Simulation summary

Compound & System & Functional & Remark & Result \\
\hline
freestanding (011)-oriented monoclinic ZrO$_{2}$ (P21/c) thin film with a thickness of 8 cation layers & HCl coverage of 1 per 38 Å² on each side & r2SCAN+rVV10 & not checked against measurements & percent change in the distance between cation planes 1 and 2 with respect to the bulk (counting inward from each surface and averaging the two) -8.1 %; percent change in the distance between cation planes 2 and 3 with respect to the bulk (counting inward from each surface and averaging the two) 2.7 %; percent change in the distance between cation planes 3 and 4 with respect to the bulk (counting inward from each surface and averaging the two) -0.9 %; percent change in the distance between cation planes 4 and 5 with respect to the bulk (counting inward from each surface and averaging the two) 0.9 % \\
slab model of the orthorhombic Pca21 Hf$_{0.5}$Zr$_{0.5}$O$_{2}$ (001) surface (free-standing, 6 cation layers) & polar axis c, Hf and Zr in alternate planes, at -1.5% biaxial strain, bare, faces named by its polarization as cut & r2SCAN+rVV10 & this method missed its lab check; the film left that phase as it relaxed, and what it became depends on the search & cation interlayer relaxation Δd_1,2 vs. bulk (counted from the P+ surface) 4.7 %; cation interlayer relaxation Δd_2,3 vs. bulk (counted from the P+ surface) 4.9 %; cation interlayer relaxation Δd_3,4 vs. bulk (counted from the P+ surface) 4.2 %; cation interlayer relaxation Δd_4,5 vs. bulk (counted from the P+ surface) 4.9 %; cation interlayer relaxation Δd_5,6 vs. bulk (counted from the P+ surface) 4.7 % \\
freestanding (-111)-oriented monoclinic HfO$_{2}$ (P21/c) thin film with a thickness of 5 cation layers & NH$_{3}$ coverage of 1 per 44 Å² on each side & r2SCAN+rVV10 & not checked against measurements & percent change in the distance between cation planes 1 and 2 with respect to the bulk (counting inward from each surface and averaging the two) 0.3 %; percent change in the distance between cation planes 2 and 3 with respect to the bulk (counting inward from each surface and averaging the two) 0.0 % \\